DFT results

Crystal, System, Functional, Result
tetragonal SrZrO₃, -, PBEsol, relative energy vs. the Cmcm polymorph 2.57 meV atom⁻¹
beta-Sn₃N₄, +1% biaxial strain in the (0001) plane, PBEsol+D3, volume 17.1 Å3/atom